## orthorhombic Dy3CuO (Cmcm)
isotropic Eliashberg theory in r2SCAN results
superconducting temperature by isotropic Eliashberg theory: 0.3 K

## tetragonal BaSrZn (P4/nmm)
isotropic Eliashberg theory in r2SCAN results
superconducting temperature by isotropic Eliashberg theory: 0.0 K